* Ba4CrCuF12 (C2/m): DFT-PBEsol maximum site-projected spin moment 2.703 μ_B
* C3H9ClGe (P21/m): CAM-B3LYP calculated Eg (direct) 9.749 eV
* PuRuB4 (No. 65): DFT-PBEsol (remark: not the ground state) cell volume per atom 9.9 A^3/atom
* BaCuTeO6 (No. 149): DFT-r2SCAN density of states N(E) averaged over approximately EF ± 0.2 eV 0.520 states/eV per atom